compound & system & theory & remark & result \\
\hline
amorphous oxide with a metal composition of In:Ga:Zn = 2:1:2 & In atom (bonded to 5 O; 3.54 Å from the defect) at an O vacancy holding two H (charge +2; as one H on metal and a hydroxyl; the missing O was bonded to 1 In, 1 Ga and 2 Zn; nearest metals Zn at 1.8 Å, Zn at 2.0 Å, Ga at 2.2 Å, In at 2.9 Å and Zn at 3.3 Å) & HSE06 on r²SCAN geometries & such values missed their lab check, which had only other elements; a learned potential made the glass & ¹¹⁵In quadrupolar coupling constant C_Q 190 MHz \\
a-InGaZnO$_{4}$ at a low density of 4.75 g/cm³ & In atom (bonded to 5 O at 2.04 to 2.34 Å), defect-free, quenched sample 6 & r²SCAN with semicore states & such values missed their lab check, which had only other elements; a learned potential made the glass; the sign means little, as η is near 1 & ¹¹⁵In quadrupolar coupling constant C_Q 229 MHz \\
amorphous oxide with a metal composition of In:Ga:Zn = 3:1:1 & In atom (bonded to 5 O; 2.90 Å from the defect) at interstitial H (charge +1; as a hydroxyl; nearest metals In at 2.6 Å, In at 2.7 Å, Zn at 2.9 Å, In at 2.9 Å and In at 3.1 Å) & HSE06 on r²SCAN geometries & such values missed their lab check, which had only other elements; a learned potential made the glass; the sign means little, as η is near 1 & ¹¹⁵In quadrupolar coupling constant C_Q -76 MHz \\
amorphous In-Ga-Zn oxide (In:Ga:Zn = 1:2:1) & In atom (bonded to 6 O at 2.03 to 2.58 Å), defect-free, quenched sample 3 & HSE06 on r²SCAN geometries & such values missed their lab check, which had only other elements; a learned potential made the glass; the sign means little, as η is near 1 & ¹¹⁵In quadrupolar coupling constant C_Q 329 MHz \\
In$_{2}$O$_{3}$ in the amorphous phase & In atom (bonded to 5 O and 1 H; to 5 O without the defect; 1.87 Å from the defect) at interstitial H (charge -1; as H on metal; nearest metals In at 1.9 Å, In at 1.9 Å, In at 2.7 Å, In at 2.7 Å and In at 3.4 Å) & LAK on r²SCAN geometries & such values missed their lab check, which had only other elements; a learned potential made the glass; usually not the lowest form at this charge; includes a lasting rearrangement of the glass & ¹¹⁵In quadrupolar coupling constant C_Q 151 MHz \\
amorphous oxide with a metal composition of In:Ga:Zn = 4:2:3 & In atom (with a share of the trapped electrons; neighbours O at 2.11, 2.15, 2.27 and 2.45 Å; nearest metal Ga at 2.71 Å; 1.77 Å from the defect) at an O vacancy holding one H (charge -1; as H on metal; the missing O was bonded to 1 In, 1 Ga and 1 Zn; nearest metals Ga at 1.4 Å, In at 1.8 Å, Zn at 2.2 Å, In at 3.2 Å and Zn at 3.3 Å) & r2SCAN meta-GGA & such values missed their lab check, which had only other elements; a learned potential made the glass; it may ionize in a larger cell; metals trap two of the electrons, and in HSE06 such forms are almost never as stable as charge +1 & ¹¹⁵In quadrupolar coupling constant C_Q -389 MHz; quadrupolar asymmetry parameter η$_{Q}$ 0.20 \\
amorphous In-Ga-Zn oxide (In:Ga:Zn = 10:1:1) & In atom (bonded to 6 O; 3.97 Å from the defect) at interstitial H (charge -1; as a hydroxyl; nearest metals In at 2.4 Å, In at 2.5 Å, In at 2.6 Å, In at 2.9 Å and In at 3.1 Å) & LAK on r²SCAN geometries & such values missed their lab check, which had only other elements; a learned potential made the glass; it may ionize in a larger cell; metals trap two of the electrons, and in HSE06 such forms are almost never as stable as charge +1 & ¹¹⁵In quadrupolar coupling constant C_Q -176 MHz \\
amorphous oxide with a metal composition of In:Ga:Zn = 2:1:1 & In atom (bonded to 6 O; 3.99 Å from the defect) at an O vacancy holding two H (charge +2; as one H on metal and a hydroxyl; the missing O was bonded to 2 In and 2 Zn; nearest metals Zn at 1.9 Å, In at 2.2 Å, In at 2.2 Å, Zn at 2.6 Å and Zn at 3.5 Å) & LAK on r²SCAN geometries & such values missed their lab check, which had only other elements; a learned potential made the glass & ¹¹⁵In quadrupolar coupling constant C_Q 235 MHz \\
amorphous oxide with a metal composition of In:Ga:Zn = 4:1:1 & In atom (bonded to 5 O; to 6 O without the defect; 2.61 Å from the defect) at an O vacancy (charge 0; the missing O was bonded to 4 In; nearest metals In at 1.6 Å, In at 2.0 Å, In at 2.2 Å, In at 2.6 Å and Ga at 3.7 Å) & r2SCAN meta-GGA & such values missed their lab check, which had only other elements; a learned potential made the glass; it may ionize in a larger cell & ¹¹⁵In quadrupolar coupling constant C_Q -137 MHz; quadrupolar asymmetry parameter η$_{Q}$ 0.78 \\
amorphous oxide with a metal composition of In:Ga:Zn = 3:1:2 & In atom (bonded to 6 O; 3.73 Å from the defect) at interstitial H (charge -1; as H on metal; nearest metals Zn at 1.6 Å, Zn at 1.7 Å, Ga at 3.1 Å, In at 3.3 Å and In at 3.3 Å) & r2SCAN meta-GGA & such values missed their lab check, which had only other elements; a learned potential made the glass; usually not the lowest form at this charge; the sign means little, as η is near 1 & ¹¹⁵In quadrupolar coupling constant C_Q -154 MHz; quadrupolar asymmetry parameter η$_{Q}$ 0.98 \\
amorphous oxide with a metal composition of In:Ga:Zn = 1:3:2 & In atom (neighbours O at 2.01, 2.12, 2.17 and 2.59 Å; H at 1.69 Å; nearest metal Ga at 3.07 Å; 1.7 Å from the defect) at an O vacancy holding two H (charge 0; as two H on metals; the missing O was bonded to 2 In and 1 Ga; nearest metals In at 1.8 Å, Ga at 1.8 Å, In at 2.3 Å, Ga at 3.1 Å and Ga at 3.2 Å) & r2SCAN meta-GGA & such values missed their lab check, which had only other elements; a learned potential made the glass & ¹¹⁵In quadrupolar coupling constant C_Q -476 MHz; quadrupolar asymmetry parameter η$_{Q}$ 0.21 \\
amorphous oxide with a metal composition of In:Ga:Zn = 2:3:1 & In atom (bonded to 6 O at 2.12 to 2.25 Å), defect-free, quenched sample 1 & HSE06 on r²SCAN geometries & such values missed their lab check, which had only other elements; a learned potential made the glass & ¹¹⁵In quadrupolar coupling constant C_Q 141 MHz \\
amorphous oxide with a metal composition of In:Ga:Zn = 3:2:1 & In atom (bonded to 5 O at 2.10 to 2.24 Å), defect-free, quenched sample 2 & LAK on r²SCAN geometries & such values missed their lab check, which had only other elements; a learned potential made the glass & ¹¹⁵In quadrupolar coupling constant C_Q 227 MHz \\
a-InGaO (In:Ga = 3:1) & In atom (bonded to 5 O; 3.50 Å from the defect) at interstitial H (charge -1; as H on metal; nearest metals In at 1.7 Å, Ga at 2.3 Å, In at 3.0 Å, Ga at 3.2 Å and Ga at 3.2 Å) & r2SCAN meta-GGA & such values missed their lab check, which had only other elements; a learned potential made the glass; the structure isn't a minimum in HSE06; usually not the lowest form at this charge; includes a lasting rearrangement of the glass & ¹¹⁵In quadrupolar coupling constant C_Q -174 MHz; quadrupolar asymmetry parameter η$_{Q}$ 0.58 \\
amorphous oxide with a metal composition of In:Ga:Zn = 5:1:3 & In atom (bonded to 5 O at 2.00 to 2.25 Å), defect-free, quenched sample 2 & HSE06 on r²SCAN geometries & such values missed their lab check, which had only other elements; a learned potential made the glass & ¹¹⁵In quadrupolar coupling constant C_Q -188 MHz \\
a-InZnO (In:Zn = 2:1) & In atom (bonded to 5 O; to 6 O without the defect; 3.35 Å from the defect) at interstitial H (charge -1; as a hydroxyl; nearest metals In at 2.5 Å, In at 2.8 Å, In at 2.8 Å, In at 3.1 Å and In at 3.4 Å) & LAK on r²SCAN geometries & such values missed their lab check, which had only other elements; a learned potential made the glass; metals trap two of the electrons, and in HSE06 such forms are almost never as stable as charge +1; includes a lasting rearrangement of the glass & ¹¹⁵In quadrupolar coupling constant C_Q 225 MHz \\